Computed values

MnCoNiCd (F-43m) was studied in DFT (PBEsol), where its total magnetic moment per atom equals 1.11 μ_B/atom.

Within HSE12s, Zr<sub>2</sub>Zn<sub>3</sub>Ge (Pmm2) is found to have an atomic volume of 17.2 Å3/atom.

Ca2Mg2AgAu3Zn2 (C2) was studied in r2SCAN meta-GGA, where its ΔH<sub>f</sub> equals -0.51 eV atom⁻¹.

germanium disulfide (Fdd2) (shear strain of +3% between the [001] and [010] directions) was studied in PBE0, where its calculated energy gap equals 4.32 eV. As measured, unstrained GeS2 (amorphous) has an optical gap of 3.15 eV.